Simulation summary

AlAgSe2O8 [C2/m] | GGA-PBEsol | formation energy -1.10 eV/atom